Compound; Space group; Case; Functional; Remark; Result; experiment
VPt8; I4/mmm; Li substituting for Pt (next to 10 Pt and 2 V), 1 in 24; GGA-PBEsol; -; density of states within about 0.4 eV of the Fermi level 0.892 states/eV per atom; -
monoclinic InGa5Se2S4; Cm; two-dimensional (2D) nanosheet, 1-layer slab; LAK; doubtful: it includes the strain energy of another functional's geometry; formation energy -0.75 eV per atom; -
YLuSb2O8; C2; -; TASK; -; hole mass (harmonic mean over directions) 3.421 m_e; -
monoclinic Sc6Te2Se; C2/m; neutral Se self-interstitial, 27 atoms per supercell; WC; -; density of states within about 0.4 eV of the Fermi level 0.823 states/eV per atom; -
monoclinic W3ReS2Se6; Pm; neutral vacant W site (site 1 of 3), 24-atom simulation cell, with respect to the elemental phases; optB88-vdW; doubtful: it includes the strain energy of another functional's geometry; formation energy 4.47 eV; -
BaCoO3; Cmcm; (010) surface, 9.6 Å film; HISS; -; theoretical band gap 2.75 eV; -
HfTi3V6Mo4; Cm; -; PET-MAD-S 1.6 (machine-learned potential); -; formation energy -0.03 eV per atom; -
rhombohedral BaZrO3; R-3c; -; HSE; -; theoretical band gap 4.74 eV; BaZrO3 (cubic perovskite, Pm-3m): band gap 5.3 eV
tetragonal Mn2Hg5; P4/mbm; (100) slab, t_film = 9.7 Å; HSE; -; "density of states within about 0.2 eV of the Fermi level 0.350 states/eV per atom; spin polarisation near the Fermi level -8.50 %; largest spin moment on one atom 4.484 μB"; -
BaAg2SiSe2Te2; Fmm2; (110) surface, 14.5 Å film; HISS; -; theoretical smallest direct gap 2.181 eV; -
rhombohedral ZnAlPS; R3m; -; PET-MAD-S 1.6+D3(BJ) (machine-learned potential); -; "elastic constant C44 37.32 GPa; Poisson's ratio (Hill average) 0.274; longitudinal speed of sound in a polycrystal 6.420 km/s; transverse speed of sound in a polycrystal 3.581 km/s; elastic Debye temperature 439.3 K"; -
MgSbSe2I; C2/m; -; MACE-MPA-0 (machine-learned potential); -; volume 28.9 Å³ per atom; -
rhombohedral BaIrGa2; R-3m; (11-20) slab, t_film = 8.6 Å; DFT-LDA; -; theoretical band gap 0.00 eV; -
orthorhombic Ru5Pt3; Cmm2; neutral vacant Ru site (next to 4 Pt and 8 Ru), 32 atoms per supercell; r²SCAN; -; density of states within about 0.4 eV of the Fermi level 1.153 states/eV per atom; -
C15b-type YbCu4In; -; neutral vacant Yb site, 24-atom simulation cell, with respect to the elemental phases; GGA-PBEsol; -; formation energy 2.48 eV; -
monoclinic Ba2InTe4; P21/m; (001) slab, t_film = 9.3 Å; r2SCAN+SOC; -; surface energy 0.28 J/m²; -
tetragonal Mg5Pt3; I4/mcm; (101) slab, t_film = 9.4 Å; HISS; -; theoretical band gap 0.00 eV; -
trigonal ZrTiNb2N4; P3m1; neutral Ti on the Zr site, 32 atoms per supercell; GGA-PBEsol; -; density of states within about 0.4 eV of the Fermi level 0.348 states/eV per atom; -
cubic AlB3N4; P-43m; neutral vacant N site, 64-atom simulation cell, with respect to the elemental phases; N12; -; formation energy 4.51 eV; -
rhombohedral MoAl5; R-3c; -; GGA-PBEsol; -; density of states within about 0.4 eV of the Fermi level 0.270 states/eV per atom; -
orthorhombic Ti2N2O; Cmc21; (010) slab, t_film = 9.0 Å; r²SCAN; -; electron affinity 2.50 eV; -
PdCo2Ta4Se12; -; neutral Co-on-Se antisite (site 3 of 6) in a sheet, 38-atom cell; GGA-PBEsol; -; "net spin moment of the cell 1.006 μB; largest spin moment on one atom 1.093 μB"; -
Cu2MnSiS4; Pmn21; neutral Mn vacancy, 32-atom cell, from the pure elements; PET-OMat-S (machine-learned potential); -; formation energy 1.43 eV; -
BePbZn6S8; Cm; neutral S vacancy (site 3 of 8), 32-atom cell, from the pure elements; r2SCAN+rVV10; -; formation energy 2.07 eV; -